DFT results

Formula, Space group, System, Theory, Result
InAl4N4Sb, R3m, -, r2SCAN, frequency of the lowest Γ-point optical mode (negative values denote imaginary frequencies) 32.23 cm^-1
L12 CrPt3, Pm-3m, +1.5% biaxial strain in the (001) plane, r2SCAN, frequency of the lowest Γ-point optical mode (negative values denote imaginary frequencies) 110.9 cm^-1
CuGa3As2Te2, P-4m2, -, PET-MAD-S 1.6 (machine-learned potential), frequency of the lowest Γ-point optical mode (negative values denote imaginary frequencies) 54.78 cm^-1; average κ_L at 300 K 12.86 W m⁻¹ K⁻¹; lattice thermal conductivity perpendicular to the c axis at 300 K 14.52 W m⁻¹ K⁻¹; lattice thermal conductivity parallel to c (300 K) 9.544 W m⁻¹ K⁻¹; direction-averaged lattice contribution to the thermal conductivity at 300 K with every element isotopically pure 13.21 W m⁻¹ K⁻¹
Na2ZnSnS4, I-42m, -, PBEsol, bulk modulus 40 GPa